DFT results

Q: What does SG4 give for Ni2In3 (space group P-3m1) (-2.4% uniaxial strain along [0001])?
A: The electronic density of states near the Fermi level (within about 0.2 eV) is 0.350 states/eV per atom and the applied uniaxial stress (σ > 0 for tension) is -4.554 GPa.

Task: estimate the PBEsol result for Sr₂CdGeN (space group P2₁/m) (-1% biaxial strain in the (001) plane).
Answer: electronic density of states near the Fermi level (within about 0.2 eV) 0.432 states/eV per atom, strain energy 1.502 meV/atom and average in-plane normal stress (+ tensile, − compressive) -1.016 GPa

Q: What does HISS+SOC give for TiNb5NiPt (space group Pmm2) (+0.75% biaxial strain in the (100) plane)?
A: The electronic density of states near the Fermi level (within about 0.2 eV) is 0.535 states/eV per atom.

Task: estimate the r2SCAN result for La₂Rh₂PdSn₃ (space group Amm2).
Answer: electronic density of states near the Fermi level (within about 0.2 eV) 0.573 states/eV per atom

Task: estimate the HSE06 result for Ta₄AlSn (space group I422).
Answer: electronic density of states near the Fermi level (within about 0.2 eV) 0.488 states/eV per atom

Q: What does LDA give for Mn₂Au₄Ag₃ (space group C2/m)?
A: The electronic density of states near the Fermi level (within about 0.2 eV) is 0.380 states/eV per atom, the spin polarization P close to the Fermi level is -21.63 % and the largest local spin magnetic moment μ_spin is 3.835 μB.

Q: What does PBEsol give for LaCuGe (space group P6̄m2)?
A: The electronic density of states near the Fermi level (within about 0.2 eV) is 0.642 states/eV per atom and the mean Fermi velocity ⟨v_F⟩ is 2.753 10⁵ m/s.

Task: estimate the r2SCAN-L result for NbRh₂Zn (space group I4/mmm).
Answer: electronic density of states near the Fermi level (within about 0.2 eV) 0.393 states/eV per atom and mean Fermi velocity ⟨v_F⟩ 5.453 10⁵ m/s

Task: estimate the PBEsol result for MnNi₅ (space group P6̄2m) (-0.75% biaxial strain in the (0001) plane).
Answer: electronic density of states near the Fermi level (within about 0.2 eV) 1.415 states/eV per atom, spin polarization P close to the Fermi level -22.96 %, largest local spin magnetic moment μ_spin 2.874 μB, strain energy 1.460 meV/atom and average in-plane normal stress (+ tensile, − compressive) -3.000 GPa

Q: What does optPBE-vdW give for Co₄Al₂Si₃Ge (space group Cm) (at 15 GPa)?
A: The electronic density of states near the Fermi level (within about 0.2 eV) is 0.283 states/eV per atom.

Task: estimate the PBEsol result for Hf₃Ni₃Ge₂Si (space group P6̄2m) (on the lattice of Hf3Ti3Ge2Si).
Answer: electronic density of states near the Fermi level (within about 0.2 eV) 0.435 states/eV per atom

Q: What does r2SCAN+rVV10 give for Al₃SbSeS₂ (space group Cm) (on the lattice of Al3AsSeS2)?
A: The electronic density of states near the Fermi level (within about 0.2 eV) is 0.386 states/eV per atom.

Task: estimate the TM result for Au3AgSn3 (space group Cm) (-1% biaxial strain in the (100) plane).
Answer: electronic density of states near the Fermi level (within about 0.2 eV) 0.354 states/eV per atom and average in-plane normal stress (+ tensile, − compressive) -1.055 GPa

Q: What does r2SCAN give for Ti3Sb (space group Cmcm)?
A: The electronic density of states near the Fermi level (within about 0.2 eV) is 1.063 states/eV per atom.

Task: estimate the LDA result for WCo₅PtAl (space group Amm2).
Answer: electronic density of states near the Fermi level (within about 0.2 eV) 1.212 states/eV per atom, spin polarization P close to the Fermi level 3.94 % and largest local spin magnetic moment μ_spin 0.437 μB

Task: estimate the rVV10 result for TiMoS₂Se₂ (space group P3m1) (+3% uniaxial strain along [11-20]).
Answer: electronic density of states near the Fermi level (within about 0.2 eV) 0.325 states/eV per atom, strain energy 6.794 meV/atom and applied uniaxial stress (σ > 0 for tension) 3.572 GPa

Task: estimate the OFR2 result for NbMoNi₂Co₄ (space group Cmmm).
Answer: electronic density of states near the Fermi level (within about 0.2 eV) 0.659 states/eV per atom, spin polarization P close to the Fermi level -46.34 % and largest local spin magnetic moment μ_spin 0.197 μB

Q: What does optPBE-vdW give for Hf2Nb2B3 (space group C2/m) (-1% biaxial strain in the (001) plane)?
A: The electronic density of states near the Fermi level (within about 0.2 eV) is 0.475 states/eV per atom.

Task: estimate the MS2 result for NiAs-type MoN (space group P6₃/mmc) (+1.8% shear strain between [11-20] and [1-100]).
Answer: electronic density of states near the Fermi level (within about 0.2 eV) 0.463 states/eV per atom and mean Fermi velocity ⟨v_F⟩ 7.000 10⁵ m/s

Task: estimate the r2SCAN result for ZnIn₂GeO₆ (space group P4/mmm).
Answer: electronic density of states near the Fermi level (within about 0.2 eV) 0.133 states/eV per atom

Task: estimate the PBEsol result for Rh2Al3 (space group P-3m1).
Answer: electronic density of states near the Fermi level (within about 0.2 eV) 0.574 states/eV per atom and energy per atom referenced to the I4/mmm structure 57.11 meV/atom

Task: estimate the AM05 result for Lu₂InSi₂ (space group Immm) (on the lattice of Lu2AlSi2).
Answer: electronic density of states near the Fermi level (within about 0.2 eV) 0.370 states/eV per atom

Q: What does LDA give for TiReSTe₃ (space group P3m1)?
A: The electronic density of states near the Fermi level (within about 0.2 eV) is 0.626 states/eV per atom.

Q: What does r2SCAN+rVV10 give for Nb₂GeSe₂ (space group R3̄m)?
A: The electronic density of states near the Fermi level (within about 0.2 eV) is 0.500 states/eV per atom.

Task: estimate the PBEsol result for Gd₆CoTe₂ (space group P6̄2m) (-1% uniaxial strain along [0001]).
Answer: electronic density of states near the Fermi level (within about 0.2 eV) 1.210 states/eV per atom, spin polarization P close to the Fermi level -16.59 %, largest local spin magnetic moment μ_spin 6.928 μB, strain energy 0.628 meV/atom and applied uniaxial stress (σ > 0 for tension) -0.825 GPa

Task: estimate the r2SCAN result for L12 Ni₃Fe (space group Pm3̄m) (+3% biaxial strain in the (111) plane).
Answer: electronic density of states near the Fermi level (within about 0.2 eV) 0.586 states/eV per atom, mean Fermi velocity ⟨v_F⟩ 3.684 10⁵ m/s, spin polarization P close to the Fermi level -56.33 %, largest local spin magnetic moment μ_spin 3.230 μB, strain energy 25.30 meV/atom and average in-plane normal stress (+ tensile, − compressive) 11.62 GPa
Experimentally, unstrained Ni3Fe (Cu3Au type, Pm-3m) has an ordered moment of 2.97 μB (for Fe, ordered, neutron diffraction).

Q: What does LDA give for Ni₂CuTe₆ (space group C2/m)?
A: The electronic density of states near the Fermi level (within about 0.2 eV) is 0.581 states/eV per atom.

Q: What does PBEsol give for Hf₄N₃ (space group R3̄m)?
A: The electronic density of states near the Fermi level (within about 0.2 eV) is 0.414 states/eV per atom.

Q: What does PBEsol give for Mo2RhNi5 (space group Amm2)?
A: The electronic density of states near the Fermi level (within about 0.2 eV) is 0.821 states/eV per atom.

Q: What does LDA give for In₂PSb (space group P4̄m2)?
A: The electronic density of states near the Fermi level (within about 0.2 eV) is 0.390 states/eV per atom and the mean Fermi velocity ⟨v_F⟩ is 9.812 10⁵ m/s.

Task: estimate the r2SCAN result for GdPd₂Si₂ (space group I4/mmm) (-4.5% uniaxial strain along [001], other dimensions held).
Answer: electronic density of states near the Fermi level (within about 0.2 eV) 0.408 states/eV per atom, spin polarization P close to the Fermi level -8.47 %, largest local spin magnetic moment μ_spin 6.817 μB, strain energy 26.80 meV/atom and applied uniaxial stress (σ > 0 for tension) -11.49 GPa

Task: estimate the r2SCAN result for W2Ru7Ni (space group P3m1).
Answer: electronic density of states near the Fermi level (within about 0.2 eV) 0.876 states/eV per atom